Within r2SCAN+rVV10, dichlorodimethylsilane adsorbed on clean (0001) surface of ruthenium (1.01 nm² periodic slab model) is found to have a difference in cell dipole moment, after minus before adsorption (positive if its positive end points outward) of 0.91 e Å, a Φ(with adsorbate) − Φ(without adsorbate) of -1.66 eV, a ZPVE contribution to the adsorption energy of -0.01 eV and an entropy of adsorption in the harmonic approximation at 250 °C and 1 bar of -157 J/(mol K).
Within r2SCAN, the H-Si pair (H_i–Si_Ga) in GaAs (trigonal C_3v center, charge q = 0) is found to have a bond length r(Si–H) at the defect centre (64-site cell, one-point Brillouin-zone sampling) of 1.519 Å and a net integrated spin magnetization of 0 Bohr magnetons.
An O atom (bonded to 1 In, 1 Ga and 1 Zn; to 2 In and 1 Ga without the defect; 3.21 Å from the defect) at interstitial H (charge -1; as a hydroxyl; nearest metals Zn at 2.4 Å, Zn at 2.5 Å, Zn at 2.6 Å, In at 3.1 Å and Ga at 3.3 Å) in reduced-density amorphous InGaZnO4 (ρ = 5.24 g cm⁻³) was studied in r2SCAN (remark: not checked against measurements; a learned potential made the glass; metals trap two of the electrons, and in HSE06 such forms are almost never as stable as charge +1; includes a lasting rearrangement of the glass; without the cell's charged background, about 0.2 eV higher per unit of positive charge; with the core hole its sign may differ), where its O 1s binding energy shift in the initial-state approximation, relative to the O mean in the pristine film equals -0.89 eV and its initial-state O 1s core-level shift (CLS) from the same atom's binding energy in the pristine structure equals -0.54 eV.
Within optB88-vdW//rev-vdW-DF2, TiCl4* + H* → TiCl3* + HCl* on the Si-terminated C49-TiSi2(021) surface (lattice parameters a < c < b) (remark: the same calculation in rev-vdW-DF2 missed its lab check; the path may rise further; only an estimate, as no saddle converged) is found to have an ETS − EIS, with the reactants adsorbed separately as the initial state of 0.58 eV.
An O atom (bonded to 1 In, 1 Ga and 1 Zn; to 1 In, 2 Ga and 1 Zn without the defect; 2.93 Å from the defect) at interstitial H (charge -1; as H on metal; nearest metals Zn at 1.6 Å, Ga at 1.8 Å, Ga at 2.7 Å, Ga at 3.4 Å and Ga at 3.4 Å) in amorphous In-Ga-Zn oxide (In:Ga:Zn = 1:4:1) was studied in LAK on r2SCAN geometries (remark: such values missed their lab check; a learned potential made the glass; usually not the lowest form at this charge), where its NQCC C_Q for ¹⁷O equals -3.61 MHz.
Al(N(CH3)2) adsorbed on Mo(111) was studied in rev-vdW-DF2, where its nearest-neighbour Al_ads–Mo_surf distance equals 2.65 Å, its nearest-neighbour N_ads–Mo_surf distance equals 2.26 Å, its intramolecular Al–N bond length of the adsorbed species equals 1.94 Å and its intramolecular C–N bond length of the adsorbed species equals 1.48 Å.
Within ωB97X-D3(BJ), the reactant complex of the gas-phase reaction MoH2Cp2 + Si(O)(OSiH3)2 → MoH(OSiH(OSiH3)2)Cp2 (singlet; second reactant: a molecular model of a silanone, which is an Si=O; surface modeled: silica) is found to have a Mo–H separation for the bond that undergoes scission in the reaction of 1.69 Å, a Mo-H Mayer bond order (bond broken by the reaction) of 0.65, a r(Mo–O) for the bond made in the reaction of 3.47 Å, a Mayer bond order of the new Mo–O bond made by the reaction of 0.03, a r(Si–H) for the bond made in the reaction of 1.86 Å and a Mayer bond order of the new Si–H bond made by the reaction of 0.24.
Within PBE0-D3(BJ)//ωB97X-D3(BJ), electron-impact ion-pair formation from gas-phase CHF2OCH3 giving CH3OCHF⁺ and F⁻ (parent molecule: difluoromethyl methyl ether) (remark: not checked against measurements) is found to have a minimum energy thermochemically required for the reaction at 0 K of 8.87 eV.
Within PBE0-D3(BJ)//ωB97X-D3(BJ), dissociative electron capture by gaseous SiF(OH)3 to give Si(OH)3 + F⁻ (remark: not checked against measurements) is found to have a minimum energy thermochemically required for the reaction at 0 K of 3.55 eV.
Within ωB97M-V//ωB97X-D3(BJ), gaseous AlH(NiPr2) (name: (diisopropylamido)hydridoaluminium) is found to have an Al 3p AO contribution to the ionized MO (vertical ionization) of 44 %, an Al 3s AO contribution to the ionized MO (vertical ionization) of 29 %, a H 1s AO contribution to the ionized MO (vertical ionization) of 12 %, a N 2p AO contribution to the ionized MO (vertical ionization) of 4 %, a portion of the vertically ionised orbital falling outside the shells occupied in the free atoms of 6 % and a root-mean-square orbital radius r_rms of the electron removed by vertical ionization of 1.8 Å.
Within r2SCAN, the (10-14) twin boundary in corundum Al2O3 (remark: from thin grains and few k-points, so it can be tenths of an eV off; the two grains' band edges are offset, which narrows the gap) is found to have a highest occupied level vs. bulk VBM of 0.12 eV and a lowest empty level relative to the bottom of the bulk conduction band of -0.76 eV.
the gas-phase ion-pair formation e⁻ + SiH3CH2SiH2Me → SiH3CHSiH2CH3⁺ (rearranged) + H⁻ + e⁻ (parent molecule: 1,3-disilabutane) was studied in PBE0-D3(BJ)//ωB97X-D3(BJ) (remark: not checked against measurements), where its minimum energy thermochemically required for the reaction at 0 K equals 9.38 eV.